{"compound": "Ga dangling bond (backed by three As) with Ge in place of the Ga near the interface of Al2O3 on In0.5Ga0.5As(110)", "system": "d = 0.8 Å from interface 2 into In0.5Ga0.5As, lower In0.5Ga0.5As(110)/Al2O3 interface", "method": "DFT (r2SCAN)", "remark": "one site in one model; one charge is only metastable; the same calculation in HSE06 missed its lab check", "defect transition level (+2/+1) above EV of In0.5Ga0.5As [eV]": -0.23, "defect transition level (+1/0) above EV of In0.5Ga0.5As [eV]": -0.01}